lanthanum lutetium oxide in Pnma (at the lattice parameters of LaInO3) was studied in DFT-PBE, where its electron effective mass equals 2.18 m0.